Calculated properties

| formula | symmetry | theory | plasma frequency [eV] | square root of the mean-square Fermi velocity [×10⁵ m/s] | product of electrical resistivity ρ and carrier mean free path λ [×10⁻¹⁶ Ω m²] | minimum plasma frequency [eV] | maximum Drude plasma frequency [eV] | electrical resistivity times electron mean free path (ρ·λ) for transport along the best axis [×10⁻¹⁶ Ω m²] |
|---|---|---|---|---|---|---|---|---|
| HfAgIn$_{2}$ | P4/mmm | DFT (r2SCAN) | 4.93 | 6.49 | 14.3 | 4.75 | 5.02 | 14.2 |